r²SCAN gives the (010) surface of In2MnZr2S6 (space group C2/m) (16.3 Å film) (remark: not the ground state) a surface energy of 0.80 J/m^2.
r2SCAN+D3(BJ) gives a 2D slab of Zr2Sn2S7Se (space group Pm, no. 6) (2 monolayers) an effective mass of electrons of 0.38 m_0.
HSE gives the (100) surface of ramsdellite TiO2 (space group Pnma) (9.4 Å film) a computed VBM–CBM gap of 4.44 eV. When bulk TiO2 (phase not stated) is measured, the band gap is 3.03 eV (0 K, direct).
optPBE-vdW predicts that a neutral Al vacancy in Ta2CoAl3 (space group P63/mmc, no. 194) (36 atoms per supercell) has a N(E) within ~0.4 eV of E_F of 0.785 states/eV per atom.
HISS gives a Te dopant on a S site in GeS2 (space group I-42d, no. 122) (5% Te substitution) a computed maximum gap around the Fermi energy of 3.346 eV and a computed highest occupied to lowest unoccupied eigenvalue gap of 3.346 eV. When undoped GeS2 (phase not stated) is measured, the band gap is 3.4 eV.
r²SCAN gives Ca4Mg2CoRh3 (space group C2, no. 5) a mean atomic volume of 21.6 Å^3/atom.
rev-vdW-DF2 gives a BaMgS2(001) slab (space group Pnma, no. 62) (20.7 Å thick film) an electron affinity (EA) of 3.73 eV.
EV93 predicts that a 2D slab of AsSeCl (space group C2/m, no. 12) (1L) has an effective mass of electrons of 0.57 m_0.
HSE predicts that a LiZrSe2(10-10) slab (space group P-3m1, no. 164) (9.6 Å thick film) (remark: doubtful: it includes the strain energy of another functional's geometry) has a surface energy of 0.53 J/m^2.
HSE gives a neutral Au antisite on the Al site in V4AuAlC2 (space group P-6m2, no. 187) (32 atoms per supercell) a N(E) within ~0.4 eV of E_F of 0.406 states/eV per atom.
optB88-vdW gives a neutral V vacancy in VCrB2 (space group Amm2) (28-atom cell, from the pure elements) (remark: doubtful: it includes the strain energy of another functional's geometry) an E_f of 3.22 eV.
GGA-PBEsol predicts that a neutral At vacancy (1-fold site) in HfAt4 (space group P-1, no. 2) (30 atoms per supercell) has a total spin magnetic moment of the cell of 1 μ_B and a maximum site-projected spin moment of 0.522 μ_B.
r2SCAN+rVV10 gives a Zr2Pt2GaBi(110) slab (space group I-42d, no. 122) (11.2 Å thick film) a surface energy of 1.92 J/m^2.
r²SCAN gives a TiSnS2Se2(110) slab (space group Imm2, no. 44) (10.2 Å thick film) an ionisation energy of 6.07 eV.
r2SCAN+D3(BJ) predicts that Al2SnI4Br2 (space group P1) (remark: doubtful) has an effective mass of electrons of 1.38 m_0.
HSE gives an In dopant on a Sb site (3-fold site) in kagome metal KV3Sb5 (1 of 15 replaced) (remark: doubtful: it includes the strain energy of another functional's geometry) an energy of substitution of 0.44 eV.